Formula & Space group & System & Functional & Remark & Result \\
\hline
ordered Hf₀.₅Ti₀.₅O₂ & P2₁/m & - & MACE-MPA-0 (machine-learned potential) & - & volume 12 Å^3/atom \\
TiPt₂S₂Se₄ & - & free-standing 2D crystal & PBE & - & conduction-band effective mass 0.81 mₑ \\
ordered In₀.₅Al₀.₅Sb & R3m & Cd substituting for In, 1 out of 7 & LDA & doubtful: it includes the strain energy of another functional's geometry & substitutional energy 0.5 eV \\
Hf2TaNbC4 & P4/mmm & (110) surface, 4.6 Å film & RPBE & doubtful: it includes the strain energy of another functional's geometry & surface formation energy 1.6 J/m2 \\
Rh₂O₃ (rhodium sesquioxide) & R3̄c & (0001) facet, 18.7-Å-thick slab & PBEsol & doubtful: it includes the strain energy of another functional's geometry & surface formation energy 1.5 J/m2 \\
MgSi & P1̄ & Zn substituting for Mg (site 2 of 3), 1 out of 18 & PET-OMat-S (machine-learned potential) & - & substitutional energy 0.7 eV \\
CaZn₂As₂(112̄0) surface & P3̄m1 & 6.3-Å-thick slab & PBE & - & mean nearest-neighbour (NN) spacing 2.590 Å; slab thickness between the outermost nuclei 4.530 Å; closest atom–atom distance 2.487 Å \\
molybdomenite (lead(II) selenite) & - & (001) facet, 19.2-Å-thick slab & PBE & doubtful: the cells may differ in a second way, such as a distortion that only some of them made, so their differences needn't come from the stated change & E_vac − E_CBM 2.6 eV \\
HfGeSi₄N₈ & Pm & - & PBE & - & volume 12 Å^3/atom \\
FePtNi2 & P-6m2 & (11-20) surface, 3.9 Å film & PBE & - & surface formation energy 2.0 J/m2 \\
CdSnO₃ (cadmium metastannate) & R32 & In substituting for Sn, 1 out of 6 & PBE & doubtful & M_tot per cell 1 μB \\
galena (PbS) & Fm-3m & (001) surface, 8.8 Å film & PBE & - & surface formation energy 0.2 J/m2 \\